| compound | symmetry | system | theory | remark | electron effective mass [m0] |
|---|---|---|---|---|---|
| WSSe | #8 | +1.5% strain applied along the [010] axis | PBE+D3(BJ) | doubtful | 0.51 |